1. RbCoFe2Br8 (P1): r²SCAN+U+rVV10 electron effective mass 6.90 m0
2. Tl2CaMnBr6 (R-3): r²SCAN+U+rVV10 electron effective mass 0.76 m0